formula  case  method  remark  nearest Al neighbor distance of the S solute [Å]  nearest Sc neighbor distance of the S solute [Å]  nearest N neighbor distance of the S solute [Å]  Bader partial charge of the S impurity atom [e]  sulfur solute atomic volume from Voronoi analysis [Å³]
S on Sc sites at the coincidence-matched interface of N-terminated wurtzite AlN(000-1) with Al3Sc(111)  lowest-energy site, one solute atom per 1.16 nm², 4:13 surface unit cell match, twist angle 13.9°, AlN strain 3.2% and 3.2%  r2SCAN  an idealized interface, with no sites tried inside the AlN  2.25  2.49  2.96  -1.58  20.2